Simulation summary

## the gas-phase protolysis Al(CH3)2Cl + CH3SH → Al(CH3S)(CH3)Cl + CH4
ωB97X-D3(BJ) results
Al-S distance (new bond in the first product): 2.16 Å
Al-S Mayer bond order (new bond in the first product): 1.26
Hirshfeld charge on the Al in the first product: 0.51 e
H-C distance (new bond in the second product): 1.10 Å
H-C Mayer bond order (new bond in the second product): 1.00